Task: estimate the PET-OMAD-S (machine-learned potential) result for Ni3Nb2Mg (#123) (-1.6% isotropic strain within the (001) plane).
Answer: lowest optical phonon frequency at Γ (imaginary shown as negative) 90.85 cm⁻¹

Q: What does r²SCAN+rVV10 give for FeRbSe2 (#15) (+1.6% isotropic strain within the (010) plane)?
A: The max. atomic spin moment m_s is 3.512 μB.
In the lab, unstrained FeRbSe2 (C2/c) shows an ordered moment of 2.66 μB (for Fe, moment perpendicular to chain).

Q: What does r2SCAN give for LaCuSe2 (Pmma)?
A: The density ρ is 5.423 g/cm3, the average nearest-neighbour interatomic distance is 2.646 Å, the length of lattice vector a is 6.047 Å, the length of lattice vector b is 6.011 Å, the unit-cell edge length c is 6.072 Å and the mean first-shell distance at the Se site is 2.781 Å.
When LaCuSe2 (monoclinic, P21/c) is measured, the density is 6.65 g/cm³ (X-ray).

Q: What does PET-OMat-S (machine-learned potential) give for Hf3P4 (#220)?
A: The bulk modulus B_0 is 132 GPa.

Task: estimate the PET-OMAD-S (machine-learned potential) result for AgIn (P63/mmc).
Answer: mean atomic volume 22.2 Å³ per atom

Q: What does PBEsol give for Ir2W (#63) (at the lattice parameters of WNi2)?
A: The bulk resistivity at room temperature is 9.5 uOhm cm.

Q: What does PET-OMAD-S (machine-learned potential) give for B2AsSb (#160) (remark: without LO-TO splitting)?
A: The highest-frequency Γ mode without LO–TO splitting is 670 cm⁻¹.

Task: estimate the PBEsol result for HgMgTe2 (#122) (external pressure of 3 GPa) (remark: without LO-TO splitting).
Answer: highest-frequency Γ mode without LO–TO splitting 282 cm⁻¹

Task: estimate the PBEsol result for LaCo3Pd2 (Cmmm) (-1% uniaxial strain along [010]) (remark: without LO-TO splitting).
Answer: highest-frequency Γ mode without LO–TO splitting 302 cm⁻¹

Task: estimate the HSE06 result for AuSr2Sb (#225).
Answer: calculated electronic band gap 0.87 eV

Q: What does r2SCAN give for In3BP3Sb (#38)?
A: The lowest optical phonon frequency at Γ (imaginary shown as negative) is 54.52 cm⁻¹.

Q: What does PBEsol give for Pb2CdS2Se (Cm) (+3% biaxial strain in the (001) plane) (remark: doubtful)?
A: The ε(0) is 62.7.

Task: estimate the HSE06 result for HgZn5S4Te2 (R3) (+3% shear strain between [11-20] and [0001]).
Answer: calculated minimum vertical band gap 1.521 eV, E(ε) − E(0) 1.491 meV/atom and shear stress 0.669 GPa

Task: estimate the BEEF-vdW result for In2CdTi2Zr (#139).
Answer: average DOS within approximately ±0.4 eV of the Fermi level 0.963 states/eV per atom

Task: estimate the WC+SOC result for rock-salt ScSe (Fm-3m) (+0.75% biaxial strain in the (110) plane).
Answer: average DOS within approximately ±0.2 eV of the Fermi level 0.641 states/eV per atom and average Fermi velocity 6.276 10⁵ m/s

Task: estimate the PET-OMat-S (machine-learned potential) result for NiPd3Si2 (#115).
Answer: heat of formation -0.55 eV per atom

Task: estimate the MACE-MPA-0 (machine-learned potential) result for Cr3MnW2 (#38).
Answer: heat of formation 0.08 eV per atom

Task: estimate the PBEsol result for Al3Ir2Mn (#123).
Answer: calculated electronic band gap 0.00 eV

Task: estimate the PBEsol result for Ru2FeLaSr2O9 (#164).
Answer: C13 135.5 GPa, C33 276.2 GPa, C44 91.41 GPa, maximum zone-centre vibrational frequency of the computational cell 722.1 cm⁻¹, max. atomic spin moment m_s 3.597 μB and ν_H 0.304

Q: What does r2SCAN give for CoMnBaP2 (#119)?
A: The heat of formation is -0.83 eV per atom.

Task: estimate the SevenNet-l3i5+D3(BJ) (machine-learned potential) result for AlGa4AgSe8 (#111).
Answer: mean atomic volume 24.2 Å³ per atom

Q: What does PBEsol give for Y2CaF8 (#12)?
A: The mean atomic volume is 15.5 Å³ per atom.

Q: What does GAM give for Al2In3P2Sb3 (#160) (-1.5% isotropic strain within the (0001) plane)?
A: The lowest optical phonon frequency at Γ (imaginary shown as negative) is 32.58 cm⁻¹.

Q: What does PBEsol give for SnRh3 (#221)?
A: The Debye characteristic temperature from elastic data is 332.5 K.